Calculated properties

Formula, Symmetry, Theory, Result
Rh₄IrCu, #12, r2SCAN meta-GGA, density of states at the Fermi level with spin-orbit coupling 1.24 per eV per atom; cohesion energy calculated with SO coupling 5.17 eV atom⁻¹
FeNi₂Ir, #59, r2SCAN meta-GGA, 400–700 nm absorption cross section per volume of a sphere in water in the small-particle limit 8.9 μm²/μm³; 700–1350 nm absorption cross section per volume of a sphere in water in the small-particle limit 3.2 μm²/μm³
TeSe₂, #3, r2SCAN+rVV10, formation enthalpy 0.02 eV atom⁻¹
ScFePt₂, #123, r2SCAN meta-GGA, average partial charge on scandium by Bader partitioning 1.66 e; average partial charge on iron by Bader partitioning 0.51 e; average partial charge on platinum by Bader partitioning -1.08 e